Simulation summary

methylated amorphous SiO₂ with 2.8 Si-CH₃/nm² and 1.4 OH/nm² (model of SiOCH), HfCl4 adsorbed, 1.45 nm² cell by transition-state theory on rev-vdW-DF2//r2SCAN+rVV10 (remark: not checked against measurements; one patch of a glass that a learned potential made; the slab may have a lower form) -> k_B T² d ln k_des/dT for molecular desorption at 250 °C 0.70 eV, log10 k_des (k_des in s⁻¹) for desorption of the intact molecule at 150 °C 8.4, log10 k_des (k_des in s⁻¹) for desorption of the intact molecule at 250 °C 10.0, log10 k_des (k_des in s⁻¹) for desorption of the intact molecule at 350 °C 11.1, log10 k_des (k_des in s⁻¹) for desorption of the intact molecule at 450 °C 11.8
clean Co(0001), Cl atom (in Cl2Si; bonded to Si) of reacted SiHCl3 (split into Cl2Si (on Co), H (on Co) and Cl (on Co)), coverage 1.19 per nm² by RPBE ΔSCF on r2SCAN+rVV10 geometries (remark: its lab check passed, but had no case like this; other products may be lower) -> Cl 2p3/2 core-level binding energy (CLBE, Fermi-level reference, aligned to one measured peak) 198.92 eV
CH₃OH(a) → CH₃O(a) + H(a) on the Al-terminated (100) face of RuAl by optB88-vdW//rev-vdW-DF2 (remark: the same calculation in rev-vdW-DF2 missed its lab check) -> transition-state energy relative to the adsorbed reactant 0.34 eV, saddle-point energy with respect to the gaseous reactant -0.45 eV
a single Ir adatom on Ru(0001) under 3% of biaxial tension by r2SCAN+rVV10 -> d(ad–Ru), shortest, most stable site 2.40 angstrom, Δz from the clean surface's topmost atom, at the most stable binding site 1.61 angstrom, Bader charge at the most stable site -0.37 e, absolute Hirshfeld spin moment of the adatom at its most stable site 0.04 Bohr magnetons, relative energy of the hcp site with respect to the fcc site -0.258 eV
amorphous InGaZnO4 (cooled at 270 K/ps), O atom (bonded to 1 In and 2 Ga; 3.22 Å from the defect) at an O vacancy holding two H (charge 0; as two H on metals; the missing O was bonded to 3 Zn; nearest metals Zn at 1.6 Å, Zn at 2.1 Å, Zn at 2.3 Å, Zn at 3.1 Å and In at 3.7 Å) by LAK on r2SCAN geometries (remark: such values missed their lab check; a learned potential made the glass) -> ¹⁷O quadrupole coupling constant (C_Q) 4.74 MHz
the reaction WF2* → WF* + F* on W(110) by RPBE//rev-vdW-DF2 -> transition-state energy relative to the adsorbed reactant 0.51 eV
hydroxylated monoclinic HfO₂ (-111) facet with 2.3 terminal OH and 2.3 μ-OH groups per nm², Hf atom (in C6H15HfN2; bonded to 2 N and C, and to 2 O of the surface) of the adsorbed product of the step O-Hf(NEtMe)3* → O-Hf(NEtMe)(NMeCHMe)* + HNEtMe (earlier: Hf(NEtMe)4 binds at O-H and loses NEtMe as HNEtMe), coverage 0.76 per nm² by r2SCAN ΔSCF on r2SCAN+rVV10 geometries (remark: its lab check passed, but had no case like this; its calibration, in a metal, may not carry over; the product may have lower forms; less sure for a transition metal in a compound) -> Hf 4f7/2 XPS binding energy referred to the vacuum level of the surface before adsorption and calibrated to a single measured peak 20.43 eV
CoSi2 [Fm-3m], Ge on Si's site, rich limits set by the pure elements or spontaneous vacancies, ignoring other compounds by optB86b-vdW on r2SCAN geometries (remark: not checked against measurements) -> solution energy of Ge under Co-rich conditions, relative to bulk Ge 0.01 eV, solution energy of Ge under Si-rich conditions, relative to bulk Ge 0.68 eV
silicon (Si), B_Si–Va_Si, charge +1, C3v symmetry, atom: the defect's B, with 3 Si as neighbours by r²SCAN -> largest principal self-force constant with all other atoms frozen 15.8 eV/Å², on-site force constant along the intermediate principal axis (all other atoms fixed) 15.8 eV/Å², on-site force constant along the softest direction (all other atoms fixed) 5.47 eV/Å²
gaseous RhI2, name: rhodium diiodide by B2GP-PLYP-D3(BJ)//ωB97X-D3(BJ) (remark: not checked against measurements; a ground state's spin is unsure) -> ionisation energy (vertical) 8.88 eV, IE_ad (rearranged cation structure) 8.60 eV, electron affinity (adiabatic) 3.69 eV
amorphous In-Ga-Zn oxide (In:Ga:Zn = 1:2:1), O atom (bonded to 3 Ga; 2.49 Å from the defect) at interstitial H (charge -1; as a hydroxyl; nearest metals Ga at 2.5 Å, Ga at 2.6 Å, Ga at 2.9 Å, Ga at 3.0 Å and Zn at 3.2 Å) by r²SCAN (remark: not checked against measurements; a learned potential made the glass; metals trap two of the electrons, and in HSE06 such forms are almost never as stable as charge +1; without the cell's charged background, about 0.2 eV higher per unit of positive charge; with the core hole its sign may differ) -> ΔE_B(O 1s, initial state) with respect to the pristine-film O average 0.40 eV, initial-state contribution to the O 1s binding energy shift, referenced to the same atom with no defect present -0.26 eV
bilayer α-In₂Se₃ with AcBbA BcCaB stacking (tetrahedral sides facing each other), at -1% biaxial strain, sites lettered from the bottom, anions in capitals by LDA (remark: not checked against measurements; a layer's own planes slip at some shifts, so it may keep its form only by symmetry) -> absolute VBM position (referenced to the vacuum above) -6.410 eV, conduction band edge with respect to the vacuum level above the slab -5.928 eV
WF₆ + Al(CH₃)₂Cl → WClF₅ + Al(CH₃)₂F (gas-phase ligand exchange) by ωB97M-V//ωB97X-D3(BJ) (ωB97X-V for some structures) -> Eckart transmission coefficient for the highest-energy transition state at 100 °C 1, Eckart transmission coefficient for the highest-energy transition state at 200 °C 1, Eckart transmission coefficient for the highest-energy transition state at 300 °C 1, Eckart transmission coefficient for the highest-energy transition state at 400 °C 1
copper (Cu) [Fm-3m], non-close-packed step running along [11-2] on the (111) surface, unreconstructed, one layer high by GGA-PBEsol (remark: not checked against measurements; fitted to a few narrow terraces) -> step-step repulsion strength A (energy per length A/w² at step spacing w) 144 meV Å
rutile stannic oxide [P4₂/mnm], N_O, charge +1, spin 1, about Cs symmetry, nucleus: Sn with 6 O at 2.06 to 2.08 Å, 3.6 Å from the atom with the most spin by DD-PBE0 on HSE06 geometries (remark: this charge is never the stable one; the isotropic part lacks core polarization) -> isotropic component of the tin-119 hyperfine tensor 27.1 MHz, anisotropic ¹¹⁹Sn hyperfine coupling constant b (A∥ = a + 2b) -0.73 MHz
dissociation of MoOI* into MoO* and I* on Si-terminated hexagonal MoSi₂(10-11) by harmonic transition-state theory on RPBE//rev-vdW-DF2 (remark: the surface itself rearranges) -> lg(k_rev/s⁻¹) at 300 °C, site-normalised, unit coverages 8.8